First-principles data

compound	space group	theory	remark	result
Hf5In	Cmmm	MACE-MPA-0 (machine-learned potential)	-	G_Hill 46.02 GPa; Young's modulus E in the Hill approximation 121.2 GPa; polycrystalline Poisson's ratio ν (Hill average) 0.317; longitudinal sound velocity v_l (polycrystalline) 3.685 km s⁻¹; transverse acoustic velocity v_T in polycrystalline form 1.908 km s⁻¹; Θ_D (elastic) 226.8 K
tetragonal HgZrMg	P4/nmm	PET-MAD-S 1.6 (machine-learned potential)	doubtful: it relaxed to a cell whose proportions differ from the given one's by over 8%	G_Hill 23.24 GPa; Young's modulus E in the Hill approximation 62.60 GPa; single-crystal elastic constant C11 92.68 GPa; single-crystal elastic constant C12 51.32 GPa; single-crystal elastic constant C13 65.08 GPa; single-crystal elastic constant C33 69.18 GPa
hexagonal BiInNaH	P63mc	PET-MAD-S 1.6 (machine-learned potential)	-	G_Hill 13.95 GPa; Young's modulus E in the Hill approximation 35.30 GPa; single-crystal elastic constant C11 59.27 GPa; single-crystal elastic constant C12 22.66 GPa; single-crystal elastic constant C13 13.14 GPa; single-crystal elastic constant C33 28.22 GPa
monoclinic Ni5Pd	C2/m	EAM (force field)	-	G_Hill 68.25 GPa; Young's modulus E in the Hill approximation 180.1 GPa; polycrystalline Poisson's ratio ν (Hill average) 0.319; longitudinal sound velocity v_l (polycrystalline) 5.199 km s⁻¹; transverse acoustic velocity v_T in polycrystalline form 2.680 km s⁻¹; Θ_D (elastic) 394.1 K
ZrPd2CoSi4	Pm	MACE-MPA-0 (machine-learned potential)	doubtful: it relaxed to a cell whose proportions differ from the given one's by over 8%	G_Hill 50.37 GPa; Young's modulus E in the Hill approximation 133.8 GPa; polycrystalline Poisson's ratio ν (Hill average) 0.328; longitudinal sound velocity v_l (polycrystalline) 5.425 km s⁻¹; transverse acoustic velocity v_T in polycrystalline form 2.746 km s⁻¹; Θ_D (elastic) 373.5 K
GdY3Al4O12	Pm	SevenNet-0 (machine-learned potential)	-	G_Hill 97.41 GPa; Young's modulus E in the Hill approximation 248.5 GPa; polycrystalline Poisson's ratio ν (Hill average) 0.275; longitudinal sound velocity v_l (polycrystalline) 7.421 km s⁻¹; transverse acoustic velocity v_T in polycrystalline form 4.132 km s⁻¹; Θ_D (elastic) 624.9 K
tetragonal SnNiN2	I-42d	MACE-MPA-0 (machine-learned potential)	-	G_Hill 24.20 GPa; Young's modulus E in the Hill approximation 67.63 GPa; single-crystal elastic constant C11 121.4 GPa; single-crystal elastic constant C12 98.16 GPa; single-crystal elastic constant C13 103.3 GPa; single-crystal elastic constant C33 144.3 GPa
rhombohedral Ru4Y3Sb	R-3m	SevenNet-0 (machine-learned potential)	-	G_Hill 32.57 GPa; Young's modulus E in the Hill approximation 90.24 GPa; single-crystal elastic constant C11 177.8 GPa; single-crystal elastic constant C12 116.4 GPa; single-crystal elastic constant C13 105.4 GPa; single-crystal elastic constant C33 172.2 GPa
trigonal InAlSi2S6	P312	PBEsol+D3	-	G_Hill 24.88 GPa; Young's modulus E in the Hill approximation 62.80 GPa; single-crystal elastic constant C11 147.2 GPa; single-crystal elastic constant C12 40.68 GPa; single-crystal elastic constant C13 11.65 GPa
tetragonal cadmium germanium nitride (CdGeN2)	I-42d	DFT-PBEsol	-	G_Hill 70.64 GPa; Young's modulus E in the Hill approximation 185.2 GPa; single-crystal elastic constant C11 238.6 GPa; single-crystal elastic constant C12 127.7 GPa; single-crystal elastic constant C13 138.0 GPa
orthorhombic In2Pt3CuCe4	Amm2	PET-OMat-S (machine-learned potential)	-	G_Hill 33.66 GPa; Young's modulus E in the Hill approximation 89.14 GPa; polycrystalline Poisson's ratio ν (Hill average) 0.324; longitudinal sound velocity v_l (polycrystalline) 3.541 km s⁻¹; transverse acoustic velocity v_T in polycrystalline form 1.806 km s⁻¹; Θ_D (elastic) 211.3 K
monoclinic GaLaTeSe	Pm	PET-MAD-S 1.6 (machine-learned potential)	-	G_Hill 27.02 GPa; Young's modulus E in the Hill approximation 68.98 GPa; polycrystalline Poisson's ratio ν (Hill average) 0.276; longitudinal sound velocity v_l (polycrystalline) 3.770 km s⁻¹; transverse acoustic velocity v_T in polycrystalline form 2.096 km s⁻¹; Θ_D (elastic) 228.8 K